Simulation summary

| Crystal | Case | Method | Remark | Ea,fwd (from the adjacent pre-TS minimum) [eV] | Reverse barrier height measured from the first local minimum past the saddle point [eV] |
|---|---|---|---|---|---|
| the reaction Al(Me-amd)I* → AlI* + Me-amd* on θ-CuAl2(001) | Me-amd: N,N'-dimethylacetamidinate | non-spin-polarized r²SCAN+rVV10//rev-vdW-DF2 | the same calculation in rev-vdW-DF2 missed its lab check; these minima needn't be the lowest | 0.069 | 0.348 |
| elementary step CH2CCH* → CH2C* + CH* on the (110) surface of RhAl | - | non-spin-polarized r²SCAN+rVV10//rev-vdW-DF2 | the same calculation in rev-vdW-DF2 missed its lab check; these minima needn't be the lowest | 1.135 | 0.347 |
| the reaction cyclo[C(CH2CH3)CH2CH2CHCH]* → EtCpH* + H* on IrAl(110) | EtCpH: 1-ethylcyclopentadiene | non-spin-polarized r²SCAN+rVV10//rev-vdW-DF2 | the same calculation in rev-vdW-DF2 missed its lab check; these minima needn't be the lowest | 0.431 | 0.050 |
| surface step BHOC(CH3)(CHC(CH3)(O))* → BOC(CH3)(CHC(CH3)(O))* + H* on the Rh(111) surface | - | non-spin-polarized r²SCAN+rVV10//rev-vdW-DF2 | the same calculation in rev-vdW-DF2 missed its lab check; these minima needn't be the lowest | 0.014 | 0.006 |
| reaction Ti(N(CH3)2)2Cl2* + H* → Ti(N(CH3)2)Cl2* + HN(CH3)2* on Al3Ti(110) | - | non-spin-polarized r²SCAN+rVV10//rev-vdW-DF2 | the same calculation in rev-vdW-DF2 missed its lab check; these minima needn't be the lowest | 1.496 | 0.986 |
| *CH2C(CH)CH2 → *CH2C(C)CH2 + *H over Ru(10-15) | - | non-spin-polarized r²SCAN+rVV10//rev-vdW-DF2 | the same calculation in rev-vdW-DF2 missed its lab check; these minima needn't be the lowest | 0.023 | 0.796 |
| reaction SiClN(CH3)2* → N(CH3)2* + SiCl* on C54-TiSi2(111) | - | non-spin-polarized r²SCAN+rVV10//rev-vdW-DF2 | the same calculation in rev-vdW-DF2 missed its lab check; these minima needn't be the lowest | 0.003 | 0.716 |
| *CH2C(O)CHC(O)O → *CH2C(O)CHCO + *O over Cu(111) | - | non-spin-polarized r²SCAN+rVV10//rev-vdW-DF2 | the same calculation in rev-vdW-DF2 missed its lab check; these minima needn't be the lowest | 1.300 | 0.212 |